First-principles data

DD-r2SCAN gives the complex formed by a C-site vacancy and the H interstitial in 4H-CSi (global-minimum configuration found for each charge state) (remark: not checked against measurements) a lowest principal elastic dipole moment at charge +1 and EF = Ev (positive sign: defect expands the lattice) of -6.9 eV, a middle eigenvalue of the elastic dipole tensor, charge state +1, EF at the valence band maximum (positive for lattice expansion) of -0.4 eV and a maximum principal elastic dipole, charge +1, EF − E_VBM = 0 (positive for expansion) of 13.1 eV.

DD-r2SCAN gives the Fe interstitial in GaN (global-minimum configuration found for each charge state) (remark: not checked against measurements) a lowest principal elastic dipole moment at charge +2 and EF = Ev (positive sign: defect expands the lattice) of 10.6 eV, a middle eigenvalue of the elastic dipole tensor, charge state +2, EF at the valence band maximum (positive for lattice expansion) of 18.1 eV and a maximum principal elastic dipole, charge +2, EF − E_VBM = 0 (positive for expansion) of 20.0 eV.

r2SCAN predicts that Co on Ga's site in β-Ga2O3 (C2/m) (in its lowest form at each charge) (remark: the spin is unsure; not checked against measurements) has a P_min (q = 0), lowest principal value of the elastic dipole tensor Pij (P > 0 for expansion) of -4.1 eV, an intermediate principal elastic dipole component, charge 0 (sign convention: positive = expansive) of -3.6 eV and a maximum eigenvalue of the elastic dipole tensor Pij for q = 0 (positive = expansive) of -3.5 eV.

DD-r2SCAN gives the Ru interstitial in corundum (Al2O3) (global-minimum configuration found for each charge state) (remark: not checked against measurements) a lowest principal elastic dipole moment at charge +2 and EF = Ev (positive sign: defect expands the lattice) of 17.0 eV, a middle eigenvalue of the elastic dipole tensor, charge state +2, EF at the valence band maximum (positive for lattice expansion) of 17.0 eV and a maximum principal elastic dipole, charge +2, EF − E_VBM = 0 (positive for expansion) of 42.4 eV.

HSE06 predicts that Ru incorporated on the Zr sublattice in monoclinic O2Zr (global-minimum configuration found for each charge state) (remark: the supercell may bias an open shell's anisotropy; not checked against measurements) has a lowest principal elastic dipole moment at charge -1 and EF = Ev (positive sign: defect expands the lattice) of -6.6 eV, a middle eigenvalue of the elastic dipole tensor, charge state -1, EF at the valence band maximum (positive for lattice expansion) of -2.6 eV and a maximum principal elastic dipole, charge -1, EF − E_VBM = 0 (positive for expansion) of 2.7 eV.

PBEsol predicts that interstitial Au in wurtzite AlN (P63mc) (in the lowest form on its migration path) (remark: a rival form or path lies close; not checked against measurements) has a lowest principal elastic dipole moment at charge -1 and EF = Ev (positive sign: defect expands the lattice) of 24.7 eV, a middle eigenvalue of the elastic dipole tensor, charge state -1, EF at the valence band maximum (positive for lattice expansion) of 28.7 eV and a maximum principal elastic dipole, charge -1, EF − E_VBM = 0 (positive for expansion) of 35.4 eV.

HSE06 predicts that the complex formed by N incorporated on the O sublattice and an O-site vacancy in monoclinic HfO2 (global-minimum configuration found for each charge state) (remark: not checked against measurements) has a lowest principal elastic dipole moment at charge +1 and EF = Ev (positive sign: defect expands the lattice) of -3.5 eV, a middle eigenvalue of the elastic dipole tensor, charge state +1, EF at the valence band maximum (positive for lattice expansion) of 2.1 eV and a maximum principal elastic dipole, charge +1, EF − E_VBM = 0 (positive for expansion) of 3.7 eV.

HSE06 predicts that B on Si's site next to interstitial H in α-quartz SiO2 (P3221) (in its lowest form at each charge) (remark: the supercell may bias an open shell's anisotropy; not checked against measurements) has a lowest principal elastic dipole moment at charge +1 and EF = Ev (positive sign: defect expands the lattice) of -5.1 eV, a middle eigenvalue of the elastic dipole tensor, charge state +1, EF at the valence band maximum (positive for lattice expansion) of -2.3 eV and a maximum principal elastic dipole, charge +1, EF − E_VBM = 0 (positive for expansion) of -1.6 eV.

r2SCAN predicts that the complex formed by an O-site vacancy and the H interstitial in HfO4Zr (Pc, #7) (chemically ordered alloy, most stable configuration at every charge state) (remark: not checked against measurements) has a lowest principal elastic dipole moment at charge -1 and EF = Ev (positive sign: defect expands the lattice) of -3.4 eV, a middle eigenvalue of the elastic dipole tensor, charge state -1, EF at the valence band maximum (positive for lattice expansion) of -1.0 eV and a maximum principal elastic dipole, charge -1, EF − E_VBM = 0 (positive for expansion) of 8.2 eV.

HSE06 predicts that interstitial W in diamond cubic Si (Fd-3m) (in its lowest form at each charge) has a lowest principal elastic dipole moment at charge +1 and EF = Ev (positive sign: defect expands the lattice) of 2.7 eV, a middle eigenvalue of the elastic dipole tensor, charge state +1, EF at the valence band maximum (positive for lattice expansion) of 2.7 eV and a maximum principal elastic dipole, charge +1, EF − E_VBM = 0 (positive for expansion) of 3.3 eV.

r2SCAN predicts that Cr on Ti's site in anatase TiO2 (I41/amd) (in its lowest form at each charge) (remark: the supercell may bias an open shell's anisotropy; not checked against measurements) has a P_min (q = 0), lowest principal value of the elastic dipole tensor Pij (P > 0 for expansion) of -5.0 eV, an intermediate principal elastic dipole component, charge 0 (sign convention: positive = expansive) of -2.9 eV and a maximum eigenvalue of the elastic dipole tensor Pij for q = 0 (positive = expansive) of 0.7 eV.

HSE06 gives the complex formed by Mg incorporated on the Si sublattice and a N-site vacancy in beta-N4Si3 (global-minimum configuration found for each charge state) (remark: the supercell may bias an open shell's anisotropy; not checked against measurements) a lowest principal elastic dipole moment at charge -2 and EF = Ev (positive sign: defect expands the lattice) of 4.9 eV, a middle eigenvalue of the elastic dipole tensor, charge state -2, EF at the valence band maximum (positive for lattice expansion) of 13.3 eV and a maximum principal elastic dipole, charge -2, EF − E_VBM = 0 (positive for expansion) of 16.8 eV.